## W substituting for Al at the Σ3 (112)[1-10] symmetric tilt grain boundary in RuAl with the CsCl structure, substituting on the most compressed Al site, one solute atom per 0.87 nm²
r2SCAN results
remark: not checked against measurements; the host has moments that may be an artifact
segregation energy from substitutional solution in the RuAl bulk (negative when the solute is bound): 0.12 eV